DFT results

When CuGaP₂Se₆ monolayer, CuInP₂S₆ structure type (uniform polarization reversal at fixed lattice, starting with the dipole pointing up, s is the path length over all atoms) is calculated with r2SCAN+rVV10 (remark: not checked against measurements), the energy relative to the start at s = 0.26 Å is 16.7 meV per 10-atom cell, the energy relative to the start at s = 0.52 Å is 45.1 meV per 10-atom cell, the energy relative to the start at s = 0.77 Å is 69.8 meV per 10-atom cell, the energy relative to the start at s = 1.02 Å is 85.3 meV per 10-atom cell and the energy relative to the start at s = 1.29 Å is 89.5 meV per 10-atom cell.